Simulation summary

orthorhombic Ga3InN3Sb (Pmm2, no. 25), uniaxial [100] strain of +1.6%, laterally clamped
functional: DFT (PBE)
density of states within about 0.2 eV of the Fermi energy: 0.138 states/eV per atom
elastic strain energy: 2.275 meV/atom
applied uniaxial stress (σ > 0 for tension): 2.896 GPa